Simulation summary

r2SCAN on HSE06 geometries predicts that P on N's site next to interstitial F in wurtzite GaN [P63mc] (charge 0, spin 1/2, about Cs symmetry, nucleus: Ga with 3 N at 1.92 to 1.95 Å, 1 F at 2.11 Å and 1 P at 2.35 Å, 2.35 Å from the atom with the most spin) (remark: this charge is never the stable one) has a quadrupole coupling eQVzz/h of ⁶⁹Ga of 36.0 MHz and a net spin on the atom (in its Voronoi cell) of 0.045 electrons.